Computed values

Crystal & Space group & Theory & Result \\
\hline
orthorhombic KCu(CO$_3$)F & Pmc2$_1$ & r²SCAN & m*$_{DOS}$ (electrons) 9.5 m₀; effective density of states at the conduction band edge at room temperature 7.3e+20 cm⁻³; energy offset of the next same-spin conduction band 0.00 eV; effective mass of a hole (m*$_h$) 2.0 m₀; m*$_{DOS}$,h 2.1 m₀; effective density of states at the valence band edge at room temperature 7.7e+19 cm⁻³ \\
rhombohedral La$_2$PtTe & R$\bar{3}$m & r²SCAN+rVV10 & V$_{zz}$(La) -6.84 ×10²¹ V/m²; quadrupole asymmetry parameter for lanthanum 0.00; abs(C$_Q$) for La 34.1 MHz; highest ν$_{NQR}$(La) 7.31 MHz; V$_{zz}$(Te) 3.67 ×10²¹ V/m²; quadrupole asymmetry parameter for tellurium 0.00 \\